With HSE06, we obtain for Li on the Hf site (LiHf) in CdI2-type HfS2 (remark: this charge state isn't settled) a shortest Li–S bond length, q = +2 of 2.27 Å, a Li displacement from the ideal lattice site, charge state +2 of 0.57 Å, a shortest Li–S bond length, q = +1 of 2.30 Å, a Li displacement from the ideal lattice site, charge state +1 of 0.55 Å, a shortest Li–S bond length, q = -1 of 2.36 Å and a Li displacement from the ideal lattice site, charge state -1 of 0.47 Å.